Computed values

* Ru (0001), bare, reaction Ru(PhEt)(Et-chd) → Ru(PhEt)* + Et-chd* (Ru(PhEt)(Et-chd) = (1-ethyl-1,4-cyclohexadiene)(ethylbenzene)ruthenium) at a full inhibitor layer of (dimethylamino)trimethylsilane (bound by SiMe3(NMe2) → SiC5H14N* + ½ H2; 1.9 per nm²), surface cell area 1.57 nm², p = 10 Pa: transition-state theory on optB88-vdW//r2SCAN+rVV10 (remark: not checked against measurements; from a constrained structure, not a true saddle; the inhibitors move aside, over an unknown barrier; with estimated vibrations) activation energy of the reaction from the adsorbed state, from the local Arrhenius slope at 250 °C 2.75 eV, log k (base 10, k in s⁻¹) for the surface reaction from the adsorbed state at 250 °C -11.5